First-principles data

Compound	Symmetry	System	Method	Remark	Result
CdInPS	R3m	S on P's site	HSE06	-	transition level above valence band (+1/0) 1.56 eV; transition level below conduction band (+1/0) 0.01 eV
GaAl3As4	P-43m, No. 215	silicon dopant on a gallium site (Si(Ga))	HSE06	-	transition level above valence band (+1/0) 1.88 eV; transition level below conduction band (+1/0) 0.02 eV
AgCuHgSiS4	I-4, No. 82	interstitial hydrogen atom (H(i))	HSE06	further charges may be stable	transition level above valence band (+1/-1) 1.44 eV; transition level below conduction band (+1/-1) 0.02 eV
thenardite-type silver sulfate	-	nitrogen dopant on an oxygen site (N(O))	r2SCAN with HSE06 band edges	-	transition level above valence band (0/-1) 1.46 eV; transition level below conduction band (0/-1) 1.55 eV